Q: What does r2SCAN on HSE06 geometries give for vanadium at the Si position in 3C-silicon carbide (3C polytype, charge -1, spin 1, about Td symmetry, nucleus: C with 3 Si at 1.85 Å and 1 V at 2.02 Å, 2.02 Å from the atom with the most spin, mean of 4 alike)?
A: The Voronoi atomic spin population ρ is 0.000 electrons.

Q: What does r2SCAN on HSE06 geometries give for a defect pair of Sn on a lattice site and interstitial Cr in silicon (charge +1, spin 5/2, about C2v symmetry, nucleus: Si with 4 Si at 2.33 to 2.42 Å and 1 Cr at 2.48 Å, 2.48 Å from the atom with the most spin, mean of 2 alike)?
A: The Voronoi atomic spin population ρ is 0.107 electrons.

Q: What does DFT-HSE06 give for Nb on Hf's site next to Y on Hf's site in monoclinic HfO2 in P21/c (charge -1, spin 1/2, about C1 symmetry, nucleus: Y with 7 O at 2.17 to 2.36 Å, part of the defect, 3.3 Å from the atom with the most spin)?
A: The Voronoi atomic spin population ρ is 0.000 electrons.

Q: What does r2SCAN on HSE06 geometries give for In on Ge's site next to S on Ge's site in diamond-cubic Ge in Fd-3m (at the measured lattice, charge 0, spin 1/2, about C3v symmetry, nucleus: Ge with 4 Ge at 2.45 to 2.46 Å, 3.92 Å from the atom with the most spin, mean of 6 alike) (remark: the cell is far too small for this state; sensitive to the k-mesh)?
A: The Voronoi atomic spin population ρ is 0.016 electrons.